Computed values

[PET-OMat-S (machine-learned potential)] Ca4SbCl5 (Immm): formation energy = -2.14 eV/atom
[PBEsol] CGe2Pb4Si (I-42m): formation energy = 0.68 eV/atom
[HSE06] Zn4SeSPo2 (I-4): formation energy = -0.62 eV/atom
[HSE06] BaPdSn2 (R-3m): formation energy = -0.79 eV/atom
[RPA@r2SCAN] NaLiO (F-43m): formation energy = -1.61 eV/atom
[HSE06] KLi2P (R3m): formation energy = -0.59 eV/atom
[SCAN+rVV10] CsInCl3 (Fm-3m): formation energy = -1.75 eV/atom
[r2SCAN] Na2LiMoF6 (Fm-3m): formation energy = -2.82 eV/atom
[PBEsol] Ga3AlP2N2 (Amm2): formation energy = -0.38 eV/atom
[PBEsol] Cs2La2ZnCdSe6 (Amm2): formation energy = -1.42 eV/atom
[PBEsol+D3(BJ)] Ba4Tl3InBi2As2 (Cm) (remark: doubtful: it includes the strain energy of another functional's geometry): formation energy = -0.71 eV/atom
[r2SCAN] Cu2HfS3 (P21/m): formation energy = -1.05 eV/atom
[HSE06] PbSn5Se6 (C2/m): formation energy = -0.43 eV/atom
[HSE06] Zr4Fe2Pd2Bi3Sb (C2): formation energy = -0.44 eV/atom
[PBEsol] Cd3BiI3 (Pm): formation energy = -0.42 eV/atom
[r2SCAN+SOC] LiAgPbF6 (P312): formation energy = -2.06 eV/atom
[optB86b-vdW] MgHg2S3 (Cmc21) (remark: doubtful: it includes the strain energy of another functional's geometry): formation energy = -0.64 eV/atom
[PET-OMat-S (machine-learned potential)] TaMoPd10 (C2/m): formation energy = -0.26 eV/atom
[HSE06] BaPbPtO3 (C2/m): formation energy = -1.37 eV/atom
[PBEsol] sodium metaaluminate (I-42d): formation energy = -2.59 eV/atom [lab value: NaAlO2 (Pna21): formation enthalpy -1133 kJ/mol (298 K)]
[r2SCAN+rVV10] Mg8Ni3Rh (C2/m): formation energy = -0.14 eV/atom
[PET-OMAD-S+D3(BJ) (machine-learned potential)] Ag2Al2TeSe3 (C2): formation energy = -0.40 eV/atom
[LDA] In2Ga2P2SbAs (P2): formation energy = -0.19 eV/atom
[r2SCAN+rVV10] Sr2ZnI6 (C2/m): formation energy = -1.73 eV/atom
[r2SCAN+D3(BJ)] Zr3S5Se (Cm): formation energy = -1.83 eV/atom
[vdW-DF3-opt2] Sr2SI2 (R-3m): formation energy = -2.15 eV/atom
[HSE06] TiPt2 (I4/mmm) (remark: doubtful: it includes the strain energy of another functional's geometry): formation energy = -1.00 eV/atom
[rev-vdW-DF2] AlSe (C2/m): formation energy = -0.69 eV/atom
[PBEsol] ZrRhAs (F-43m): formation energy = -1.04 eV/atom
[PBEsol] LaZrPd2Sb2 (P-3m1): formation energy = -0.96 eV/atom
[PET-OMAD-S (machine-learned potential)] ScAl5N6 (P31m): formation energy = -1.52 eV/atom
[r2SCAN] NiCo4Pd (P2/m): formation energy = 0.04 eV/atom